According to DD-r2SCAN, the lithium-chlorine pair (Li_Ga–Cl_O) in monoclinic gallium oxide (ground-state structure at each charge state q) (remark: the supercell may bias an open shell's anisotropy; not checked against measurements) has a minimum principal component of the elastic dipole tensor for q = 0 (positive = expansive) of 10.5 eV, a middle principal value of the elastic dipole tensor Pij at q = 0 (positive = expands the crystal) of 11.0 eV and a maximum eigenvalue of the elastic dipole tensor Pij for q = 0 (positive = expansive) of 11.8 eV.

At the DFT-PBEsol level, interstitial Sb in beta-Si3N4 in P63/m (in the lowest form on its migration path) (remark: not checked against measurements) shows a lowest principal value of the elastic dipole tensor for q = +1, EF = E_VBM (positive = expansive) of 2.0 eV, an elastic dipole tensor, middle principal component, q = +1, EF at VBM, positive if the defect expands the lattice of 14.9 eV and a P_max(q = +1, EF = E_VBM), largest eigenvalue of the elastic dipole tensor (positive = expansion) of 14.9 eV.

According to DFT-PBEsol, cobalt at an interstitial site (Co_i) in alpha-alumina in R-3c, rhombohedral (at the global minimum of its migration energy profile) (remark: the supercell may bias an open shell's anisotropy; not checked against measurements) has a lowest principal value of the elastic dipole tensor for q = +1, EF = E_VBM (positive = expansive) of 10.2 eV, an elastic dipole tensor, middle principal component, q = +1, EF at VBM, positive if the defect expands the lattice of 10.2 eV and a P_max(q = +1, EF = E_VBM), largest eigenvalue of the elastic dipole tensor (positive = expansion) of 24.0 eV.

According to DFT-HSE06, the vacancy-silicon pair (V_O–Si_Hf) in monoclinic hafnium oxide in P2_1/c, monoclinic (ground-state structure at each charge state q) (remark: not checked against measurements) has a minimum principal component of the elastic dipole tensor for q = 0 (positive = expansive) of -0.2 eV, a middle principal value of the elastic dipole tensor Pij at q = 0 (positive = expands the crystal) of 2.9 eV and a maximum eigenvalue of the elastic dipole tensor Pij for q = 0 (positive = expansive) of 5.8 eV.

At the DFT-HSE06 level, chlorine replacing carbon (Cl_C) in 4H-silicon carbide in P6_3mc, hexagonal (ground-state structure at each charge state q) (remark: the spin is unsure; not checked against measurements) shows a lowest principal value of the elastic dipole tensor for q = +1, EF = E_VBM (positive = expansive) of 11.6 eV, an elastic dipole tensor, middle principal component, q = +1, EF at VBM, positive if the defect expands the lattice of 17.5 eV and a P_max(q = +1, EF = E_VBM), largest eigenvalue of the elastic dipole tensor (positive = expansion) of 22.0 eV.

At the DFT-r2SCAN level, a vacancy of O in cubic Sc2O3 in Ia-3 (in its lowest form at each charge) (remark: not checked against measurements) shows a lowest principal value of the elastic dipole tensor for q = +2, EF = E_VBM (positive = expansive) of 1.0 eV, an elastic dipole tensor, middle principal component, q = +2, EF at VBM, positive if the defect expands the lattice of 3.6 eV and a P_max(q = +2, EF = E_VBM), largest eigenvalue of the elastic dipole tensor (positive = expansion) of 6.3 eV.

At the DFT-r2SCAN level, the carbon-boron pair (C_i–B_Si) in silicon (ground-state structure at each charge state q) shows a lowest principal value of the elastic dipole tensor for q = -1, EF = E_VBM (positive = expansive) of -10.1 eV, an elastic dipole tensor, middle principal component, q = -1, EF at VBM, positive if the defect expands the lattice of -5.5 eV and a P_max(q = -1, EF = E_VBM), largest eigenvalue of the elastic dipole tensor (positive = expansion) of 8.1 eV.

According to DFT-PBEsol, niobium replacing copper (Nb_Cu) in khatyrkite (copper dialuminide) (remark: not checked against measurements) has a lowest eigenvalue of the elastic dipole tensor (positive for lattice expansion) of 9.0 eV, an intermediate principal elastic dipole component (sign convention: positive = expansive) of 9.0 eV and a maximum eigenvalue of the elastic dipole tensor Pij (positive = expansive) of 10.4 eV.

At the RPBE level, antimony replacing cobalt (Sb_Co) in B20 cobalt monosilicide (remark: not checked against measurements) shows a lowest eigenvalue of the elastic dipole tensor (positive for lattice expansion) of 20.9 eV, an intermediate principal elastic dipole component (sign convention: positive = expansive) of 20.9 eV and a maximum eigenvalue of the elastic dipole tensor Pij (positive = expansive) of 25.1 eV.

At the HSEsol level, interstitial O next to interstitial O in bixbyite In2O3 in Ia-3 (in its lowest form at each charge) (remark: not checked against measurements) shows a lowest principal value of the elastic dipole tensor for q = -2, EF = E_VBM (positive = expansive) of 17.1 eV, an elastic dipole tensor, middle principal component, q = -2, EF at VBM, positive if the defect expands the lattice of 20.2 eV and a P_max(q = -2, EF = E_VBM), largest eigenvalue of the elastic dipole tensor (positive = expansion) of 21.5 eV.

According to DFT-r2SCAN, chromium replacing aluminum (Cr_Al) in aluminum nitride (ground-state structure at each charge state q) (remark: not checked against measurements) has a lowest principal value of the elastic dipole tensor for q = -1, EF = E_VBM (positive = expansive) of -1.0 eV, an elastic dipole tensor, middle principal component, q = -1, EF at VBM, positive if the defect expands the lattice of 12.3 eV and a P_max(q = -1, EF = E_VBM), largest eigenvalue of the elastic dipole tensor (positive = expansion) of 12.3 eV.

According to DFT-HSE06, the nitrogen-chlorine pair (N_O–Cl_O) in monoclinic zirconia (ground-state structure at each charge state q) (remark: not checked against measurements) has a minimum principal component of the elastic dipole tensor for q = 0 (positive = expansive) of 0.5 eV, a middle principal value of the elastic dipole tensor Pij at q = 0 (positive = expands the crystal) of 7.9 eV and a maximum eigenvalue of the elastic dipole tensor Pij for q = 0 (positive = expansive) of 23.4 eV.